Relaxed structures from a DFT study of one Xe atom in hydrogenated amorphous silicon, with 10% H (modelled as H12Si108)

They can include metastable forms, forms that only their symmetry keeps from distorting, and reference structures, such as a clean host or a free molecule. Many lattices were held, and may come from another functional. Learned potentials proposed many of the starting structures, and made any amorphous part.

A cell of the film with one added Xe (12 H, 108 Si and 1 Xe atoms), relaxed in r2SCAN+rVV10:
121
Lattice="12.8895 0.1706 -0.2173 0.1676 13.565 -0.2378 -0.2162 -0.2357 13.3633" pbc="T T T"
H 11.979 3.524 -0.229
Si 12.383 2.092 -0.137
Si 4.016 8.974 0.149
Si 11.514 10.661 0.196
Si 4.786 13.24 0.191
Si 6.17 6.145 0.372
H 10.899 6.999 0.41
Si 8.415 5.27 0.535
Si 9.467 7.335 0.59
Si 0.895 11.082 0.71
H 11.272 13.48 1.042
Si 3.157 3.384 1.235
H 1.837 4.087 1.246
Si 7.234 9.929 1.185
Si 8.556 13.322 1.219
Si 6.556 12.134 1.331
Si 5.719 8.178 1.511
Si 7.136 1.824 1.731
Si 4.771 4.983 1.831
Xe 0.277 7.185 1.842
Si 11.992 0.99 1.852
Si 2.792 10.036 1.867
Si 3.173 13.4 1.908
Si 0.95 12.866 2.174
Si 8.205 3.781 2.337
Si 9.101 9.026 2.263
Si 10.887 10.541 2.518
H 10.744 6.412 2.918
Si 3.379 1.872 3.026
H 12.785 4.594 3.243
Si 9.672 12.585 3.164
Si 3.898 11.679 3.286
Si 3.626 6.233 3.39
Si 6.443 4.742 3.513
Si 2.677 8.31 3.524
Si 6.021 12.589 3.541
Si 5.611 1.436 3.596
Si 10.711 1.042 3.767
Si 5.043 8.178 3.797
Si 9.383 2.888 4.143
Si 10.505 6.71 4.359
Si 8.67 8.155 4.394
Si 12.42 10.38 4.392
Si 0.678 12.283 4.47
Si 6.737 6.856 4.631
Si 7.98 12.012 4.722
Si 0.432 4.593 4.848
Si 2.746 4.726 5.042
Si 2.742 2.317 5.246
Si 5.932 3.199 5.199
Si 1.125 8.432 5.284
Si 2.843 12.022 5.309
Si 10.108 4.683 5.412
Si 12.17 0.695 5.474
Si 12.534 6.829 5.47
Si 7.916 2.186 5.834
Si 8.635 10.044 5.853
Si 0.513 2.544 5.998
Si 10.946 10.707 6.197
H 11.254 4.216 6.253
Si 7.574 0.044 6.651
Si 3.372 0.484 6.696
Si 6.753 6.3 6.883
Si 3.331 10.416 6.94
Si 11.379 12.947 6.898
Si 5.296 4.492 7.146
Si 3.248 5.649 7.132
Si 2.767 8.115 7.071
Si 8.799 5.242 7.194
Si 5.456 -0.039 7.7
Si 12.081 7.301 7.772
Si 8.35 3.114 7.894
Si 12.118 9.65 7.91
Si 7.375 10.079 7.907
Si 5.278 11.262 8.063
Si 9.422 13.339 8.053
Si 1.287 10.696 8.211
Si 0.812 2.89 8.311
Si 6.644 7.934 8.581
Si 0.353 12.783 8.574
Si 1.923 0.846 8.661
Si 10.153 6.27 8.73
Si 6.285 3.342 8.952
Si 2.123 4.715 9.056
Si 9.765 1.876 9.212
Si 8.954 11.32 9.275
Si 2.565 7.992 9.461
Si 11.857 2.969 9.593
Si 0.77 6.528 9.617
Si 5.5 1.214 9.692
Si 8.259 6.943 9.914
Si 11.114 10.457 9.893
Si 4.848 7.627 10.099
Si 2.19 10.118 10.245
Si 4.333 11.015 10.224
Si 7.192 4.878 10.48
Si 10.864 4.938 10.55
Si 12.326 12.478 10.458
Si 3.283 1.007 10.627
H 12.528 2.21 10.7
Si 3.328 4.578 11.211
Si 12.262 6.739 11.287
Si 6.96 0.527 11.438
Si 8.979 1.772 11.377
Si 8.082 11.875 11.365
Si 5.308 5.779 11.453
Si 5.092 9.372 11.616
Si 3.415 12.601 11.586
Si 11.037 8.868 11.684
Si 8.945 4.093 11.83
Si 8.817 8.121 11.864
Si 1.319 11.542 11.92
Si 10.813 0.408 11.977
H 2.366 5.35 12.068
Si 7.278 9.831 12.243
Si 3.627 2.56 12.389
H 0.21 6.165 12.658
Si 9.847 12.323 12.895
H 0.732 1.569 13.119
H 2.844 7.67 13.068
Si 5.592 1.4 13.167

A cell of the film with one added Xe (12 H, 108 Si and 1 Xe atoms), relaxed in r2SCAN+rVV10:
121
Lattice="12.8895 0.1706 -0.2173 0.1676 13.565 -0.2378 -0.2162 -0.2357 13.3633" pbc="T T T"
Si 3.969 8.974 0.114
Si 11.476 10.664 0.195
Si 4.754 13.249 0.184
Si 6.161 6.183 0.371
Si 8.421 5.351 0.556
H 10.974 7.312 0.611
Si 9.487 7.437 0.655
Si 0.857 11.066 0.68
H 11.281 13.466 1.01
Xe 11.761 4.633 1.148
Si 3.158 3.363 1.221
H 1.862 4.104 1.239
Si 7.159 9.958 1.195
Si 8.538 13.347 1.205
Si 6.526 12.168 1.325
Si 5.649 8.198 1.512
Si 7.097 1.84 1.723
Si 12.041 0.948 1.813
Si 4.776 4.957 1.807
Si 2.712 9.998 1.832
Si 3.149 13.375 1.913
Si 0.942 12.795 2.211
Si 8.143 3.815 2.317
Si 9.018 9.099 2.297
Si 10.851 10.562 2.519
Si 3.35 1.857 3.023
H 10.988 6.78 2.986
Si 9.669 12.626 3.148
Si 3.517 6.164 3.31
Si 3.87 11.635 3.273
H 12.824 4.76 3.448
Si 2.471 8.202 3.399
Si 6.402 4.761 3.528
Si 5.994 12.59 3.54
Si 5.582 1.438 3.603
Si 10.725 1.092 3.712
Si 4.874 8.159 3.765
Si 9.352 2.91 4.091
Si 10.507 6.825 4.397
Si 8.591 8.189 4.406
Si 12.384 10.377 4.402
Si 0.663 12.265 4.504
Si 6.636 6.89 4.627
Si 7.972 12.048 4.712
Si 0.447 4.672 5.043
Si 2.757 4.731 5.085
Si 2.717 2.324 5.24
Si 5.918 3.203 5.205
Si 10.079 4.737 5.312
Si 1.069 8.418 5.271
Si 2.839 12.019 5.305
Si 12.146 0.712 5.456
Si 12.48 6.871 5.633
Si 7.923 2.208 5.817
Si 8.593 10.078 5.854
Si 0.503 2.547 6.03
H 11.246 4.244 6.11
Si 10.909 10.709 6.201
Si 7.569 0.072 6.646
Si 3.363 0.489 6.688
Si 6.767 6.317 6.881
Si 3.324 10.415 6.929
Si 11.351 12.958 6.878
Si 2.764 8.113 7.039
Si 5.324 4.502 7.167
Si 8.843 5.285 7.17
Si 3.287 5.665 7.157
Si 5.452 -0.028 7.69
Si 8.366 3.154 7.867
Si 12.073 7.34 7.901
Si 12.094 9.669 7.918
Si 7.356 10.098 7.912
Si 5.263 11.273 8.056
Si 9.409 13.367 8.056
Si 1.276 10.695 8.193
Si 0.824 2.891 8.332
Si 0.342 12.782 8.54
Si 6.653 7.942 8.589
Si 1.922 0.841 8.659
Si 10.154 6.271 8.79
Si 6.31 3.346 8.955
Si 2.12 4.732 9.066
Si 9.755 1.912 9.207
Si 8.93 11.344 9.274
Si 2.569 7.995 9.435
Si 11.856 2.975 9.594
Si 5.515 1.217 9.687
Si 0.786 6.541 9.711
Si 11.077 10.456 9.879
Si 8.247 6.944 9.95
Si 4.846 7.63 10.09
Si 2.184 10.113 10.223
Si 4.321 11.021 10.212
Si 12.299 12.44 10.407
Si 7.189 4.876 10.501
Si 3.288 0.996 10.615
H 12.512 2.133 10.64
Si 10.899 4.95 10.617
Si 3.319 4.58 11.216
Si 6.971 0.546 11.446
Si 9.003 1.802 11.392
Si 12.28 6.786 11.4
Si 8.06 11.884 11.368
Si 5.297 5.785 11.456
Si 5.071 9.379 11.604
Si 3.394 12.592 11.578
Si 11.009 8.891 11.682
Si 10.812 0.369 11.923
Si 8.947 4.123 11.861
Si 8.798 8.143 11.896
Si 1.293 11.526 11.888
H 2.353 5.34 12.08
Si 7.246 9.848 12.256
Si 3.609 2.553 12.37
H 0.139 6.351 12.881
Si 9.832 12.328 12.886
H 0.006 2.618 12.968
H 2.819 7.659 13.017
H 0.91 0.444 13.078
Si 12.542 1.399 13.088
Si 5.568 1.404 13.156

A cell of the film with one added Xe (12 H, 108 Si and 1 Xe atoms), relaxed in r2SCAN+rVV10:
121
Lattice="12.8895 0.1706 -0.2173 0.1676 13.565 -0.2378 -0.2162 -0.2357 13.3633" pbc="T T T"
H 11.958 3.537 -0.187
Si 12.359 2.104 -0.119
Si 3.995 8.912 -0.103
Si 11.434 10.677 0.156
Si 4.766 13.174 0.187
Si 6.201 6.078 0.467
H 11.029 7.081 0.627
Si 0.841 11.027 0.589
Si 8.46 5.234 0.668
Si 9.547 7.3 0.675
Si 7.184 9.821 1.05
H 11.238 13.481 1.051
Si 6.572 12.013 1.201
Si 8.512 13.305 1.215
Si 3.142 3.305 1.256
H 1.822 4.007 1.312
Si 5.606 8.16 1.421
Si 2.684 9.865 1.572
Si 11.998 0.961 1.848
Si 7.103 1.75 1.817
Si 4.755 4.884 1.867
Si 3.174 13.293 1.96
Si 0.939 12.798 2.065
Si 8.998 9.01 2.243
Si 8.134 3.731 2.444
Si 10.706 10.586 2.421
Si 3.358 1.813 3.041
H 10.981 6.64 2.982
Si 3.882 11.353 3.061
Si 2.381 8.171 3.193
Si 9.609 12.606 3.152
Si 3.523 6.219 3.277
Si 6.002 12.237 3.397
Si 5.539 1.005 3.544
H 0.02 4.561 3.581
Si 6.348 4.703 3.607
Si 4.833 8.229 3.7
Si 10.746 1.011 3.791
Si 9.435 2.874 4.159
Si 12.193 10.412 4.2
Si 0.679 12.174 4.324
Si 10.499 6.768 4.391
Si 8.584 8.151 4.383
Si 6.576 6.905 4.619
Si 7.948 11.963 4.712
Si 0.81 8.52 4.896
Si 0.488 4.7 4.998
Si 2.761 11.295 5.029
Si 2.794 4.953 5.133
Si 2.846 2.591 5.185
Si 12.292 0.65 5.429
Si 10.124 4.708 5.367
Si 6.023 3.451 5.547
Si 12.485 6.9 5.602
Si 4.855 1.497 5.76
Si 7.986 2.208 5.843
Si 8.62 10.033 5.865
Si 0.618 2.55 6.04
H 11.293 4.243 6.175
Si 10.913 10.684 6.174
Si 2.2 9.578 6.425
Si 7.735 0.048 6.627
Si 6.844 6.458 6.911
Si 11.431 12.939 6.856
Xe 2.658 13.36 7.009
Si 8.853 5.279 7.191
Si 3.344 5.771 7.284
Si 5.415 4.727 7.402
Si 3.745 8.174 7.456
Si 5.641 0.075 7.605
Si 5.292 11.275 7.723
Si 8.374 3.148 7.907
Si 12.122 7.32 7.911
Si 7.39 10.18 7.923
Si 11.909 9.633 8.007
Si 9.523 13.38 8.046
Si 1.048 10.57 8.223
Si 0.758 3.001 8.367
Si 6.655 8.04 8.606
Si 10.209 6.229 8.799
Si 0.149 12.687 8.764
Si 6.353 3.377 9.053
Si 2.165 4.747 9.13
Si 9.783 1.92 9.241
Si 8.937 11.4 9.284
Si 1.303 1.037 9.453
Si 2.753 7.974 9.589
Si 5.427 1.264 9.659
Si 11.828 3.073 9.667
Si 0.871 6.597 9.731
Si 8.295 6.945 9.905
Si 10.964 10.428 9.992
Si 4.371 11.102 9.963
Si 2.25 10.123 10.122
Si 4.982 7.587 10.224
Si 7.279 4.89 10.562
Si 12.184 12.379 10.596
H 12.551 2.226 10.707
Si 10.896 5.002 10.706
Si 3.228 1.043 10.781
Si 3.395 4.581 11.262
Si 6.888 0.554 11.441
Si 8.935 1.797 11.381
Si 12.342 6.804 11.431
Si 8.057 11.924 11.36
Si 5.128 9.503 11.47
Si 3.431 12.54 11.545
Si 5.391 5.748 11.555
Si 10.984 8.831 11.734
Si 1.319 11.49 11.836
Si 8.982 4.095 11.947
Si 8.815 8.024 11.912
Si 10.757 0.44 12.014
H 2.433 5.334 12.133
Si 7.317 9.805 12.145
Si 3.673 2.585 12.465
H 2.931 7.573 12.707
H 0.179 6.342 12.922
Si 9.799 12.355 12.896
H 0.697 1.573 13.099
Si 5.566 1.362 13.236

A cell of the film (12 H and 108 Si atoms), relaxed in r2SCAN+rVV10:
120
Lattice="12.8895 0.1706 -0.2173 0.1676 13.565 -0.2378 -0.2162 -0.2357 13.3633" pbc="T T T"
H 12.051 3.498 -0.15
Si 5.76 1.579 -0.111
Si 12.434 2.059 -0.105
Si 4.033 9.044 -0.04
Si 11.482 10.698 0.178
Si 4.76 13.129 0.173
Si 6.186 6.091 0.448
H 11.029 7.074 0.586
Si 8.445 5.259 0.659
Si 9.553 7.323 0.656
Si 0.877 11.089 0.677
Si 7.229 9.838 1.067
H 11.336 13.435 1.054
Si 3.121 3.297 1.211
Si 6.591 12.021 1.204
Si 8.543 13.305 1.205
H 1.807 4.009 1.282
Si 5.641 8.177 1.42
Si 2.739 9.966 1.707
Si 7.104 1.747 1.823
Si 4.746 4.872 1.838
Si 12.057 0.936 1.881
Si 3.232 13.258 2.024
Si 9.063 9.033 2.25
Si 0.992 12.79 2.256
Si 8.12 3.737 2.438
Si 10.799 10.609 2.467
Si 3.335 1.826 3.007
H 10.98 6.657 2.982
Si 2.412 8.171 3.202
Si 9.642 12.622 3.159
H 12.837 4.756 3.346
Si 3.531 6.206 3.271
Si 3.892 11.407 3.33
Si 6.035 12.276 3.4
Si 5.515 1.046 3.586
Si 6.304 4.646 3.606
Si 4.859 8.222 3.697
Si 10.756 1.034 3.785
Si 9.419 2.888 4.164
Si 12.308 10.492 4.29
Si 10.506 6.794 4.393
Si 8.572 8.149 4.367
Si 6.574 6.864 4.591
Si 0.838 12.257 4.583
Si 7.972 12.009 4.716
Si 0.421 4.701 4.981
Si 0.889 8.523 4.95
Si 2.697 2.52 5.147
Si 2.734 4.888 5.077
Si 10.107 4.734 5.367
Si 12.243 0.683 5.486
Si 5.907 3.307 5.506
Si 3.037 11.607 5.51
Si 12.494 6.921 5.601
Si 4.601 1.391 5.823
Si 7.938 2.199 5.823
Si 8.587 10.043 5.84
Si 0.532 2.58 6.079
H 11.246 4.284 6.229
Si 10.897 10.689 6.181
Si 2.302 9.624 6.438
Si 7.665 0.066 6.652
Si 6.781 6.442 6.888
Si 11.421 12.929 6.898
Si 8.806 5.294 7.17
Si 3.273 5.555 7.272
Si 5.407 4.653 7.358
Si 3.328 7.888 7.64
Si 5.073 11.537 7.637
Si 5.545 0.215 7.651
Si 7.219 10.252 7.819
Si 8.356 3.151 7.887
Si 12.1 7.303 7.906
Si 11.899 9.613 7.987
Si 9.489 13.391 8.049
Si 1.054 10.54 8.215
Si 0.853 2.781 8.404
Si 2.003 0.754 8.625
Si 6.614 8.071 8.569
Si 0.382 12.741 8.565
Si 10.162 6.241 8.774
Si 6.361 3.383 9.064
Si 9.775 1.933 9.226
Si 2.123 4.628 9.161
Si 8.847 11.411 9.241
Si 11.872 2.998 9.652
Si 0.805 6.485 9.744
Si 5.466 1.289 9.751
Si 2.627 7.921 9.839
Si 8.261 6.998 9.897
Si 10.963 10.496 9.932
Si 4.27 11.118 9.911
Si 4.936 7.619 10.233
Si 2.159 10.123 10.183
Si 12.281 12.466 10.432
Si 7.279 4.925 10.541
Si 3.205 1.039 10.638
Si 10.883 4.969 10.651
H 12.499 2.223 10.771
Si 3.385 4.558 11.271
Si 8.976 1.81 11.394
Si 12.273 6.783 11.42
Si 5.123 9.563 11.446
Si 8.084 11.94 11.366
Si 6.939 0.574 11.487
Si 5.375 5.745 11.53
Si 3.4 12.591 11.507
Si 11.003 8.896 11.696
Si 8.979 4.115 11.932
Si 8.829 8.084 11.897
Si 1.294 11.556 11.876
Si 10.829 0.447 11.973
H 2.435 5.338 12.134
Si 7.313 9.844 12.148
Si 3.629 2.526 12.414
H 2.892 7.745 12.801
H 0.12 6.327 12.905
Si 9.859 12.368 12.877
H 0.772 1.518 13.114

A cell of the film with one added Xe (12 H, 108 Si and 1 Xe atoms), relaxed in r2SCAN+rVV10:
121
Lattice="13.5731 0.2809 -0.1255 0.2768 13.2642 -0.0296 -0.1275 -0.0315 12.9481" pbc="T T T"
Si 12.751 11.528 0.021
Si 0.356 1.57 0.086
Si 2.923 10.134 0.089
H 12.348 10.103 0.144
H 11.321 1.019 0.161
Si 1.54 3.511 0.347
Si 7.268 3.383 0.457
Si 10.78 2.333 0.605
H 12.463 7.924 0.582
H 11.882 3.329 0.683
Si 6.816 7.304 1.143
Si 8.743 8.697 1.08
Si 0.278 7.344 1.163
Si 9.022 12.733 1.167
Si 3.381 2.327 1.27
Si 7.129 1.17 1.362
Si 7.63 10.785 1.365
Si 0.873 5.182 1.848
H 11.909 5.948 1.849
Si 7.413 5.146 1.949
Si 3.123 5.808 1.873
Si 2.907 11.344 2.145
Si 12.769 12.338 2.225
Si 0.173 0.797 2.376
Si 2.575 0.475 2.502
H 11.381 9.596 2.468
Si 10.41 1.997 2.838
Si 10.326 8.593 2.828
Si 3.933 3.93 2.924
Si 10.515 12.921 2.907
Si 1.077 8.522 3.022
Si 11.176 6.418 3.054
Si 5.682 8.101 3.091
Si 3.34 7.655 3.236
Si 0.9 10.808 3.336
Si 9.264 5.248 3.42
Si 6.525 10.27 3.418
Si 6.493 0.799 3.581
Si 12.574 2.51 3.712
Si 5.963 4.605 3.712
Si 4.422 11.078 3.898
Si 0.29 4.198 3.979
Si 4.298 0.125 4.171
Si 9.085 3.127 4.372
Si 8.728 12.893 4.536
Si 6.813 2.78 4.782
Si 2.529 4.089 4.842
Si 6.334 6.633 4.82
Si 12.575 6.117 4.926
Si 0.586 7.49 5.029
Si 9.552 8.898 5.036
Si 8.621 6.683 5.135
Si 2.688 6.524 5.223
Si 7.949 10.687 5.258
Si 1.167 11.096 5.692
Si 9.632 1.373 5.798
Si 12.013 1.626 5.846
Si 3.442 10.382 5.933
Si 4.434 0.688 6.431
Si 13.694 9.399 6.485
Xe 11.141 11.835 6.485
Si 11.357 8.797 6.625
Si 3.074 2.649 6.659
Si 3.542 8.113 6.705
Si 0.43 13.163 6.742
Si 5.574 7.166 6.917
Si 6.208 2.17 7.035
Si 11.639 6.523 7.068
Si 9.381 5.89 7.185
Si 6.858 10.773 7.42
Si 4.619 11.759 7.468
Si 1.427 1.602 7.826
Si 8.409 1.788 7.754
Si 11.571 2.687 7.922
Si 4.557 3.434 8.265
Si 9.524 3.794 8.292
Si 6.577 8.641 8.381
Si 4.816 5.737 8.625
Si 8.667 7.617 8.618
Si 10.195 9.407 8.595
Si 0.892 8.446 8.797
Si 13.515 12.818 8.836
Si 8.63 11.224 8.917
Si 3.171 7.583 8.951
Si -0.019 2.89 9.14
Si 12.794 7.113 9.123
Si 8.961 0.242 9.415
Si 11.308 0.861 9.512
Si 3.33 11.589 9.463
Si 1.738 0.272 9.682
Si 1.117 10.631 9.704
Si 0.292 4.962 10.141
Si 4.956 8.574 10.234
Si 9.766 4.536 10.525
Si 6.352 5.588 10.479
Si 11.332 8.55 10.451
Si 3.949 2.94 10.562
Si 8.503 6.474 10.609
Si 7.603 1.426 10.988
Si 12.526 2.245 10.977
H 12.333 9.459 11.075
Si 8.309 10.406 11.087
Si 6.162 3.403 11.226
Si 11.99 4.523 11.244
H 1.169 8.222 11.261
Si 4.389 10.538 11.329
Si 2.299 4.514 11.382
H 9.463 11.162 11.676
Si 9.299 8.329 11.768
Si 1.806 0.219 11.976
Si 5.441 7.05 12.026
Si 1.132 11.309 11.985
Si 8.995 2.942 12.099
H 11.615 12.167 12.098
Si 3.924 1.212 12.181
Si 6.437 11.196 12.262
Si 6.06 0.258 12.37
H 11.952 5.109 12.618
Si 3.32 6.271 12.566
Si 1.796 8.007 12.612
H 9.494 12.755 12.754

A cell of the film with one added Xe (12 H, 108 Si and 1 Xe atoms), relaxed in r2SCAN+rVV10:
121
Lattice="13.5731 0.2809 -0.1255 0.2768 13.2642 -0.0296 -0.1275 -0.0315 12.9481" pbc="T T T"
Si 12.763 11.519 0.041
Si 0.353 1.549 0.121
Si 2.945 10.119 0.091
H 11.265 0.982 0.197
H 12.362 10.096 0.187
Si 1.528 3.504 0.337
Si 7.244 3.376 0.477
H 12.471 7.902 0.54
Si 10.739 2.297 0.66
H 11.879 3.237 0.8
Si 8.758 8.713 1.034
Si 0.285 7.329 1.13
Si 6.865 7.276 1.113
Si 3.386 2.317 1.226
Si 9.041 12.717 1.193
Si 7.634 10.785 1.341
Si 7.146 1.158 1.391
Si 0.876 5.172 1.847
Si 3.138 5.805 1.827
H 11.917 5.947 1.825
Si 7.471 5.126 1.966
Si 2.935 11.349 2.134
Si 12.792 12.34 2.235
Si 0.196 0.797 2.413
H 11.413 9.573 2.426
Si 2.613 0.48 2.503
Si 3.987 3.918 2.842
Si 10.337 8.592 2.778
Si 10.404 1.932 2.893
Si 10.537 12.855 2.949
Si 11.182 6.414 3.031
Si 5.731 8.096 3.045
Si 1.098 8.538 2.963
Si 3.385 7.71 3.103
Si 0.93 10.816 3.317
Si 6.546 10.266 3.392
Si 9.318 5.182 3.464
Si 6.558 0.771 3.622
Si 5.995 4.593 3.704
Si 12.571 2.464 3.776
Si 4.446 11.068 3.882
Si 0.283 4.193 3.993
Si 4.346 0.109 4.168
Si 9.115 3.044 4.457
Si 8.796 12.8 4.599
Si 2.584 4.064 4.736
Si 6.828 2.771 4.801
Si 6.359 6.638 4.793
Si 12.579 6.177 4.907
Si 0.621 7.526 4.975
Si 9.569 8.924 4.985
Si 2.756 6.573 5.053
Si 8.65 6.687 5.114
Si 7.945 10.649 5.26
Si 1.192 11.093 5.67
Si 9.635 1.227 5.892
Si 11.979 1.496 5.903
Si 3.462 10.38 5.909
Si 4.452 0.644 6.434
Si 3.062 2.562 6.616
Si 3.566 8.113 6.638
Si 11.368 9.032 6.561
Si 0.15 9.153 6.589
Si 0.37 13.06 6.79
Si 5.604 7.183 6.894
Si 6.198 2.159 7.038
Si 11.608 6.732 7.042
Si 9.404 5.956 7.179
Si 6.836 10.778 7.406
Xe 1.36 5.188 7.482
Si 4.604 11.74 7.471
Si 1.373 1.562 7.838
Si 8.4 1.834 7.775
Si 11.569 2.643 7.957
Si 4.533 3.428 8.229
Si 9.556 3.833 8.281
Si 6.595 8.656 8.373
Si 10.225 9.573 8.532
Si 4.842 5.747 8.6
Si 8.719 7.716 8.578
Si 0.882 8.448 8.822
Si 3.217 7.644 8.919
Si 8.609 11.309 8.855
Si 13.415 12.734 8.864
Si 13.501 3.116 9.155
Si 12.72 7.163 9.186
Si 8.918 0.286 9.43
Si 3.305 11.57 9.462
Si 11.258 0.839 9.554
Si 1.656 0.217 9.683
Si 1.093 10.606 9.74
Si 4.989 8.594 10.229
Si 0.102 4.954 10.327
Si 6.386 5.601 10.436
Si 11.314 8.69 10.418
Si 3.937 2.962 10.535
Si 9.724 4.544 10.536
Si 8.528 6.533 10.558
Si 7.58 1.44 11.021
Si 8.305 10.472 11.034
Si 12.441 2.196 11.072
H 12.304 9.59 11.07
Si 6.155 3.426 11.225
H 1.179 8.227 11.241
Si 4.391 10.546 11.323
Si 2.249 4.517 11.357
Si 11.871 4.463 11.418
H 9.457 11.229 11.624
Si 9.297 8.398 11.718
Si 1.792 0.209 11.973
Si 5.458 7.035 12.001
Si 1.143 11.293 12.008
Si 3.907 1.212 12.142
Si 8.976 2.953 12.13
H 11.628 12.145 12.106
Si 6.439 11.219 12.244
Si 6.044 0.273 12.401
Si 3.322 6.259 12.519
Si 1.81 8 12.589
H 11.724 5.025 12.791
H 9.536 12.736 12.791

A cell of the film with one added Xe (12 H, 108 Si and 1 Xe atoms), relaxed in r2SCAN+rVV10:
121
Lattice="13.5731 0.2809 -0.1255 0.2768 13.2642 -0.0296 -0.1275 -0.0315 12.9481" pbc="T T T"
Si 12.739 11.544 0.002
Si 0.389 1.547 0.066
Si 2.925 10.114 0.059
H 12.318 10.123 0.113
H 11.337 1.057 0.18
Si 1.522 3.516 0.347
Si 7.327 3.399 0.508
H 12.464 7.912 0.569
Si 10.846 2.375 0.671
H 11.984 3.324 0.797
Si 8.752 8.71 1.032
Si 6.846 7.29 1.139
Si 0.275 7.321 1.156
Si 9.047 12.71 1.226
Si 3.357 2.358 1.302
Si 7.626 10.779 1.343
Si 7.233 1.209 1.509
H 11.886 5.902 1.824
Si 0.848 5.159 1.873
Si 3.107 5.79 1.892
Si 7.441 5.143 1.995
Si 2.92 11.337 2.089
Si 12.775 12.33 2.205
Si 0.181 0.786 2.371
H 11.418 9.557 2.423
Si 2.583 0.462 2.471
Si 10.339 8.577 2.767
Si 10.415 1.938 2.879
Si 3.923 3.93 2.966
Si 11.163 6.393 3.028
Si 1.089 8.513 2.995
Si 10.547 12.859 2.967
Si 5.688 8.082 3.081
Si 3.342 7.642 3.24
Si 0.91 10.799 3.273
Si 6.532 10.252 3.387
Si 9.293 5.182 3.483
Si 6.558 0.773 3.682
Si 5.969 4.598 3.726
Si 12.57 2.433 3.776
Si 4.428 11.062 3.836
Si 0.251 4.167 4.017
Si 4.31 0.11 4.116
Si 9.12 3.032 4.457
Si 8.795 12.794 4.621
Si 6.83 2.795 4.817
Si 6.349 6.632 4.822
Si 2.496 4.079 4.866
Si 12.561 6.148 4.907
Si 0.577 7.511 5.008
Si 9.566 8.911 4.97
Si 8.638 6.687 5.128
Si 2.664 6.508 5.224
Si 7.945 10.629 5.243
Si 1.149 11.082 5.617
Si 3.39 10.294 5.804
Si 9.619 1.222 5.915
Si 11.964 1.473 5.892
Si 4.388 0.665 6.357
Si 13.679 9.453 6.442
Si 11.346 9.011 6.558
Si 3.02 2.608 6.666
Si 3.541 8.083 6.69
Si 0.356 13.037 6.763
Si 5.581 7.158 6.917
Si 6.162 2.199 7.015
Si 11.611 6.701 7.016
Si 9.4 5.955 7.185
Si 4.504 11.651 7.325
Si 6.813 10.753 7.362
Si 1.365 1.522 7.807
Si 8.373 1.851 7.796
Si 11.574 2.655 7.923
Si 4.487 3.437 8.28
Si 9.557 3.836 8.28
Si 6.573 8.648 8.377
Si 10.221 9.566 8.531
Si 4.796 5.737 8.623
Si 8.704 7.719 8.571
Si 0.859 8.426 8.763
Si 8.607 11.314 8.843
Si 13.422 12.722 8.845
Si 3.167 7.608 8.948
Si -0.015 2.866 9.142
Si 12.765 7.121 9.084
Si 3.199 11.419 9.357
Xe 5.495 0.125 9.501
Si 8.955 0.31 9.462
Si 11.293 0.854 9.524
Si 1.691 0.159 9.638
Si 1.004 10.549 9.742
Si 0.286 4.967 10.115
Si 4.972 8.576 10.249
Si 11.328 8.627 10.386
Si 9.788 4.603 10.517
Si 6.379 5.594 10.46
Si 3.976 3.011 10.623
Si 8.517 6.548 10.553
Si 12.52 2.237 10.981
H 12.35 9.488 11.043
Si 8.293 10.502 11.039
Si 7.723 1.486 11.166
Si 12.007 4.526 11.237
Si 6.219 3.421 11.268
H 1.185 8.184 11.252
Si 4.368 10.552 11.293
Si 2.287 4.548 11.398
H 9.45 11.257 11.622
Si 9.291 8.413 11.707
Si 1.855 0.209 11.935
Si 5.46 7.032 12.028
Si 1.13 11.305 11.989
H 11.624 12.198 12.066
Si 9.091 3.061 12.176
Si 3.95 1.27 12.257
Si 6.42 11.267 12.262
Si 6.109 0.339 12.566
H 11.968 5.099 12.616
Si 3.334 6.269 12.592
Si 1.798 7.99 12.611
H 9.543 12.758 12.825
